DFT results

β-Si3N4(0001) with 6.0 NH2/nm² and 6.0 NH/nm², band of the free N-H stretch of hydrogen-bonded NH2 bonded to Si (one mode per cell) at the reacting site before the step N-HfCl(NH2)2* + NH3 → N-Hf(NH2)3* + HCl (earlier: HfCl4 binds at N-H and loses Cl as HCl, then NH3 replaces the grafted group's Cl with NH2, releasing HCl (twice)), 1.5 nm² surface cell by DFT-PBEsol (remark: such values missed their lab check in r2SCAN+rVV10) → band position (harmonic approximation) 3472 cm^-1
α-cristobalite SiO2(101) with a single-silanol density of 4.9 nm⁻², band of the symmetric Mo-Cl stretch of Cl bonded to Mo (mixed with the skeletal bend at Mo bonded to two Cl and three O; torsion of OH bonded to Si; one mode per cell) at the reacting site after the step O-MoOCl3* + H2O → O-MoOCl2(OH)* + HCl (earlier: MoOCl4 binds at O-H and loses Cl as HCl), 1.6 nm² surface cell by DFT-PBEsol (remark: such values missed their lab check in r2SCAN+rVV10; the product may have lower forms; less sure, as it couples to atoms that were held) → band position (harmonic approximation) 357 cm^-1
hydroxylated monoclinic HfO2(-111) with terminal and bridging OH densities of 2.3 and 2.3 nm⁻² respectively, band of the symmetric Hf-O stretch of OH bonded to two Hf (2 modes per cell) at the reacting site before the step O-H* + O-Hf(OH)3* → (O)2Hf(OH)2* + H2O (earlier: HfCl4 binds at O-H and loses Cl as HCl, then H2O replaces the grafted group's Cl with OH, releasing HCl (three times)), 1.3 nm² surface cell by r2SCAN+rVV10 (remark: such values missed their lab check in r2SCAN+rVV10; less sure, as it couples to atoms that were held) → ω_harm (intensity-weighted mean) 493 cm^-1, harmonic wavenumber ν̃ of the deuterated analogue (D instead of H) 485 cm^-1
zinc-blende InP [F-43m], Be on In's site next to O on P's site, charge 0, C3v symmetry, local vibrational mode: the 2nd highest of 8, 2-fold degenerate by PBEsol at r2SCAN's lattice → harmonic vibrational frequency (64-site supercell, single k-point) 396 cm^-1
p(2×2)-O on Ir(111) at a quarter monolayer in fcc hollows, band of the bend of CH bonded to two C and Ru (mixed with the C-C stretch of CH bonded to two C and Ru; the 2nd highest in wavenumber of 6 such; one mode per cell) at the reacting site after the step Ru(EtCp)2 → C14H17Ru* + H* (Ru(EtCp)2 dissociates at a C-H bond of an ethyl's CH3), 1.0 nm² surface cell by DFT-PBEsol (remark: such values missed their lab check in r2SCAN+rVV10; the product may have lower forms) → band position (harmonic approximation) 1378 cm^-1
(0001)-oriented α-Al2O3 with a hydroxylated surface (15.3 bridging OH sites/nm²), band of the Al-O stretch of OH bonded to two Al (mixed with the bend of OH bonded to two Al; 3 modes per cell) at the reacting site after the step O-H* + MoCl5 → O-MoCl4* + HCl, 1.4 nm² surface cell by DFT-PBEsol (remark: such values missed their lab check in r2SCAN+rVV10; the product may have lower forms; less sure, as it couples to atoms that were held) → ω_harm (intensity-weighted mean) 703 cm^-1
Ru(0001), with a quarter layer of O in hcp hollows (2×2), band of the symmetric N-C stretch of CH3 bonded to N (one mode per cell) at the reacting site after the step SiMe3(NMe2) → SiMe3* + NMe2*, 1.0 nm² surface cell by r2SCAN+rVV10 (remark: such values missed their lab check in r2SCAN+rVV10; the product may have lower forms) → band position (harmonic approximation) 919 cm^-1
cubic yttria, Al replacing Y, charge -1, C1 but nearly C2 symmetry, local vibrational mode: the only one found about its light atoms, mostly of atoms other than the defect's Al by DFT-r2SCAN (remark: its lab check passed, but had no case like this; may lie within the host's longitudinal optical band) → harmonic wavenumber ν̃ 636 cm^-1